Calculations on the C_N–C_B pair in hexagonal boron nitride (at the measured lattice, charge +1, spin 1/2, about C2v symmetry, nucleus: B with 2 N at 1.43 Å and 1 C at 1.54 Å, 1.54 Å from the atom with the most spin, mean of 2 alike) with HSE06 yield a nuclear quadrupole coupling constant of ¹¹B of 4.00 MHz, an asymmetry parameter of the electric-field-gradient (EFG) tensor of 0.06, a Voronoi atomic spin population ρ of 0.013 electrons, a local s-channel spin population (PAW-sphere projection) of -0.004 electrons and a net p-electron spin within the atom's projector augmented-wave sphere of -0.005 electrons.